First-principles data

Compound & Space group & Functional & Electronic density of states near the Fermi level (within about 0.2 eV) [states/eV per atom] \\
\hline
NiTiCaAs₂ & I4̄m2 & DFT-r2SCAN & 0.196 \\